DFT results

With HSE06@PBE, we obtain for ordered ZnS₀.₅Te₀.₅ (112̄0) (R3m, no. 160) (4.1 Å film) an ionization potential (IP) of 6.4 eV. Calculations on a (110)-oriented film of indium monophosphide (about 8 Å thick, with Sb for the outermost P) with r2SCAN meta-GGA yield an ionization potential (IP) of 4.4 eV. Calculations on a sheet of TlGa3Ge4Te4 (Cm) (1 layer) with PBE0+D3(BJ) (remark: doubtful) yield an ionization potential (IP) of 5.6 eV. With DFT (PBE), we obtain for an ultrathin sheet of BaPbSn₂F₈ an ionization potential (IP) of 6.0 eV. With PBE+D3, we obtain for antifluorite dilithium selenide (111) (Fm3̄m, no. 225) (13.7 Å film) an ionization potential (IP) of 4.5 eV. Calculations on ordered Hf₀.₅Ti₀.₅O₂ (001) (P2₁, no. 4) (5.0 Å film) with DFT-LDA yield an ionization potential (IP) of 5.0 eV. With HSE06@PBE, we obtain for thallium gallium selenide (100) (I4/mcm, no. 140) (11.7 Å film) an ionization potential (IP) of 5.9 eV. Calculations on ordered Mg₀.₇₅Zn₀.₂₅O (010) (C2/m, no. 12) (4.5 Å film) with DFT (PBEsol) yield an ionization potential (IP) of 4.3 eV.